{"compound": "clean AlN(101̄0) slab", "system": "surface Al atom (bonded to 3 N, and to C of the adsorbate; level with the adsorbate-free surface's top heavy atom; one of 2 alike) beside intact adsorbed RuCp2, θ = 1.08 nm⁻²", "method": "r2SCAN+rVV10", "remark": "partly dissociated, with a bond stretched by over 18%", "shortest bond length Al-N [Å]": 1.80, "longest bond length Al-N [Å]": 1.89, "bond length Al-C (to the adsorbate) [Å]": 2.31}